Calculated properties

With GGA-PBEsol, we obtain for monoclinic RbKAuAs in P2₁/m a bulk modulus of 21 GPa.

With PET-OMat-S (machine-learned potential), we obtain for CaNi2Al in R-3m a bulk modulus of 62 GPa.